Computed values

LAK on r2SCAN geometries gives an O atom (bonded to 1 In and 2 Zn; to 1 In, 2 Ga and 1 Zn without the defect; 2.66 Å from the defect) at an O vacancy (charge +2; the missing O was bonded to 2 In and 2 Zn; nearest metals Zn at 2.3 Å, Zn at 3.1 Å, In at 3.1 Å and In at 3.2 Å) in a-InGaZnO4 (low density, 5.24 g/cc) (remark: such values missed their lab check; a learned potential made the glass) a ¹⁷O quadrupole coupling C_Q (eQV_zz/h) of 4.62 MHz.